First-principles data

## Zn<sub>5</sub>Ir<sub>2</sub> (C2/c)
r²SCAN results
remark: metallic, and in good metals electrons carry most of the heat
B/G ratio: 2.57
longitudinal speed of sound: 3.98 km s⁻¹
speed of sound (transverse waves): 2.01 km s⁻¹
average sound speed v<sub>avg</sub>: 2.26 km s⁻¹
Debye temp.: 279 K
theoretical minimum κ<sub>L</sub>: 0.77 W/m-K

## MoLaSr<sub>2</sub>O<sub>6</sub> (C2/m)
r²SCAN+U results
B/G ratio: 3.05
longitudinal speed of sound: 5.75 km s⁻¹
speed of sound (transverse waves): 2.75 km s⁻¹
average sound speed v<sub>avg</sub>: 3.09 km s⁻¹
Debye temp.: 373 K
theoretical minimum κ<sub>L</sub>: 1.0 W/m-K

## GaCo<sub>4</sub>Mn<sub>3</sub> (I4/mmm)
r²SCAN results
remark: metallic, and in good metals electrons carry most of the heat
B/G ratio: 1.71
longitudinal speed of sound: 6.42 km s⁻¹
speed of sound (transverse waves): 3.68 km s⁻¹
average sound speed v<sub>avg</sub>: 4.09 km s⁻¹
Debye temp.: 540 K
theoretical minimum κ<sub>L</sub>: 1.5 W/m-K

## Pd<sub>9</sub>Hf<sub>2</sub>Mg (P4/mmm)
r²SCAN results
remark: metallic, and in good metals electrons carry most of the heat
B/G ratio: 2.38
longitudinal speed of sound: 4.73 km s⁻¹
speed of sound (transverse waves): 2.46 km s⁻¹
average sound speed v<sub>avg</sub>: 2.75 km s⁻¹
Debye temp.: 327 K
theoretical minimum κ<sub>L</sub>: 0.86 W/m-K

## Zn<sub>2</sub>RuY<sub>3</sub> (Cmmm)
r²SCAN results
remark: metallic, and in good metals electrons carry most of the heat
B/G ratio: 2.10
longitudinal speed of sound: 4.46 km s⁻¹
speed of sound (transverse waves): 2.41 km s⁻¹
average sound speed v<sub>avg</sub>: 2.69 km s⁻¹
Debye temp.: 287 K
theoretical minimum κ<sub>L</sub>: 0.67 W/m-K

## Mn<sub>2</sub>YCaO<sub>6</sub> (Pmn2<sub>1</sub>)
r²SCAN+U results
remark: metallic, and in good metals electrons carry most of the heat
B/G ratio: 2.41
longitudinal speed of sound: 7.52 km s⁻¹
speed of sound (transverse waves): 3.89 km s⁻¹
average sound speed v<sub>avg</sub>: 4.35 km s⁻¹
Debye temp.: 586 K
theoretical minimum κ<sub>L</sub>: 1.7 W/m-K

## ZnSrSi<sub>2</sub> (Cmcm)
r²SCAN results
remark: metallic, and in good metals electrons carry most of the heat
B/G ratio: 1.61
longitudinal speed of sound: 5.30 km s⁻¹
speed of sound (transverse waves): 3.09 km s⁻¹
average sound speed v<sub>avg</sub>: 3.43 km s⁻¹
Debye temp.: 372 K
theoretical minimum κ<sub>L</sub>: 0.85 W/m-K

## DyAu2Al2 (P4/nmm)
r²SCAN results
remark: metallic, and in good metals electrons carry most of the heat
B/G ratio: 2.93
longitudinal speed of sound: 3.99 km s⁻¹
speed of sound (transverse waves): 1.93 km s⁻¹
average sound speed v<sub>avg</sub>: 2.17 km s⁻¹
Debye temp.: 241 K
theoretical minimum κ<sub>L</sub>: 0.61 W/m-K

## Ca2LaYS4 (P2/m)
r²SCAN results
remark: metallic, and in good metals electrons carry most of the heat
B/G ratio: 1.60
longitudinal speed of sound: 5.91 km s⁻¹
speed of sound (transverse waves): 3.45 km s⁻¹
average sound speed v<sub>avg</sub>: 3.82 km s⁻¹
Debye temp.: 400 K
theoretical minimum κ<sub>L</sub>: 0.88 W/m-K

## Tl<sub>2</sub>Se<sub>3</sub> (C2/c)
r²SCAN+rVV10 results
B/G ratio: 3.46
longitudinal speed of sound: 2.25 km s⁻¹
speed of sound (transverse waves): 1.03 km s⁻¹
average sound speed v<sub>avg</sub>: 1.16 km s⁻¹
Debye temp.: 114 K
theoretical minimum κ<sub>L</sub>: 0.26 W/m-K

## ScAu8Zn2 (C2/m)
r²SCAN results
remark: metallic, and in good metals electrons carry most of the heat
B/G ratio: 4.34
longitudinal speed of sound: 3.37 km s⁻¹
speed of sound (transverse waves): 1.41 km s⁻¹
average sound speed v<sub>avg</sub>: 1.60 km s⁻¹
Debye temp.: 185 K
theoretical minimum κ<sub>L</sub>: 0.52 W/m-K

## PdSc (Pnma)
r²SCAN results
remark: metallic, and in good metals electrons carry most of the heat
B/G ratio: 3.29
longitudinal speed of sound: 4.72 km s⁻¹
speed of sound (transverse waves): 2.20 km s⁻¹
average sound speed v<sub>avg</sub>: 2.47 km s⁻¹
Debye temp.: 278 K
theoretical minimum κ<sub>L</sub>: 0.72 W/m-K
measured: PdSc (CsCl type, Pm-3m): Debye temperature 310 K (calorimetric, extrapolated to 0 K)

## RhIr2Ga6 (P-3m1)
r²SCAN results
remark: metallic, and in good metals electrons carry most of the heat
B/G ratio: 5.54
longitudinal speed of sound: 4.28 km s⁻¹
speed of sound (transverse waves): 1.63 km s⁻¹
average sound speed v<sub>avg</sub>: 1.85 km s⁻¹
Debye temp.: 215 K
theoretical minimum κ<sub>L</sub>: 0.64 W/m-K

## Hf<sub>2</sub>Lu<sub>2</sub>O<sub>7</sub> (C2/m)
r²SCAN results
B/G ratio: 4.03
longitudinal speed of sound: 4.47 km s⁻¹
speed of sound (transverse waves): 1.93 km s⁻¹
average sound speed v<sub>avg</sub>: 2.18 km s⁻¹
Debye temp.: 260 K
theoretical minimum κ<sub>L</sub>: 0.74 W/m-K

## GaCuMg (Imma)
r²SCAN results
remark: metallic, and in good metals electrons carry most of the heat
B/G ratio: 1.83
longitudinal speed of sound: 5.20 km s⁻¹
speed of sound (transverse waves): 2.93 km s⁻¹
average sound speed v<sub>avg</sub>: 3.26 km s⁻¹
Debye temp.: 390 K
theoretical minimum κ<sub>L</sub>: 1.0 W/m-K

## RuCoLa (Imma)
r²SCAN results
remark: metallic, and in good metals electrons carry most of the heat
B/G ratio: 3.05
longitudinal speed of sound: 3.96 km s⁻¹
speed of sound (transverse waves): 1.89 km s⁻¹
average sound speed v<sub>avg</sub>: 2.13 km s⁻¹
Debye temp.: 241 K
theoretical minimum κ<sub>L</sub>: 0.62 W/m-K